cobalt phosphosulphide (space group Pmn2$_1$, orthorhombic)
functional: PBEsol+DMFT
maximum PM-phase persistent d-shell moment: 0.008 μ_B
largest instantaneous d-shell moment m$_{inst}$: 1.303 μ_B

scheelite-type zirconium(IV) silicate, (001) biaxial strain, ε = +0.8%
functional: DD-PBE0
calculated lowest direct band-gap energy E$_{dir}$: 6.687 eV